Within GGA-PBEsol, Au2SiPSb [Amm2] is found to have an enthalpy of formation of 0.2 eV/atom.
Within DFT-LDA, TaNbN2 [Fdd2] (remark: doubtful: it includes the strain energy of another functional's geometry) is found to have an enthalpy of formation of -1.5 eV/atom.
half-Heusler LaPtBi was studied in RPBE, where its enthalpy of formation equals -1.0 eV/atom.
ordered SnS₀.₁₂₅Se₀.₃₇₅Te₀.₅ [C2/m, No. 12] was studied in GGA-PBEsol, where its enthalpy of formation equals -0.4 eV/atom.
CuHfTiBi3 [Pmm2] was studied in DFT-LDA, where its enthalpy of formation equals 0.0 eV/atom.
Within GGA-PBEsol, NaH2P3O9 [P-1] is found to have an enthalpy of formation of -2.0 eV/atom.
Within GGA-PBEsol, BiGaS₂Te [Imm2, No. 44] is found to have an enthalpy of formation of -0.3 eV/atom.
In₆GaAs₇ (indium gallium arsenide) [R3m, No. 160] was studied in GGA-PBE, where its enthalpy of formation equals -0.2 eV/atom.
Al₂B₂N₃P [P3m1, No. 156] was studied in PET-MAD-S 1.6 (machine-learned potential) (remark: doubtful: it includes the strain energy of another functional's geometry), where its enthalpy of formation equals -0.4 eV/atom.
Within PBE+U, Ba2Cr2O5 [Pbam] is found to have an enthalpy of formation of -2.6 eV/atom.
Within DFT-LDA, TiMoS4 [P-6m2] (remark: doubtful: it includes the strain energy of another functional's geometry) is found to have an enthalpy of formation of -1.2 eV/atom.
rutile-type ZrO₂ was studied in AM05 (remark: doubtful: it includes the strain energy of another functional's geometry), where its enthalpy of formation equals -3.3 eV/atom. In experiments on ZrO2 (monoclinic, P21/c), the formation enthalpy is -263.1 kcal/mol (298 K).